DFT results

rhombohedral HgZnSSe (R3m, No. 160) / GGA-PBE / lattice constant a 4.142 Å / lattice constant c 20.32 Å / density 6.220 g/cm³ / mean distance to the nearest neighbour 2.445 Å / shortest distance between two atoms 2.340 Å
monoclinic BaHg2Si2Se7 (Pc, No. 7) / GGA-PBEsol / lattice constant a 7.102 Å / lattice constant b 7.580 Å / lattice constant c 14.47 Å
orthorhombic GaAl2N3 (Cmc2_1, No. 36) / GGA-PBEsol / lattice constant a 9.403 Å / lattice constant b 5.426 Å / lattice constant c 5.062 Å / density 4.262 g/cm³ / mean distance to the nearest neighbour 1.899 Å / shortest distance between two atoms 1.888 Å
Mo2S3Se (Imm2), In substituting for Mo (next to 2 S and 4 Se), 1 in 8 / r2SCAN+D3(BJ) / lattice constant a 3.230 Å / lattice constant b 24.96 Å / lattice constant c 5.688 Å / mean distance from the doped site to its 6 nearest neighbours 2.614 Å / change in volume per atom 3.175 %
tetragonal Ni3S4 (I4_1/amd, No. 141), Ga atom occupying a Ni lattice site (Ga(Ni)) (6-fold site), 1-in-12 replacement / GGA-PBEsol / lattice constant a 6.624 Å / lattice constant c 9.370 Å / mean distance from the doped site to its 6 nearest neighbours 2.375 Å / change in volume per atom 2.030 %
trigonal Mg3Zn3S5Se (P3m1, No. 156) / GGA-PBEsol / lattice constant a 3.919 Å / lattice constant c 19.30 Å
orthorhombic Ga3P2As (Imm2, No. 44) / GGA-PBEsol / lattice constant a 3.898 Å / lattice constant b 11.69 Å / lattice constant c 5.505 Å
trigonal TiSn2SSe5 (P3m1, No. 156) / PBE+D3(BJ) / lattice constant a 3.708 Å / lattice constant c 17.88 Å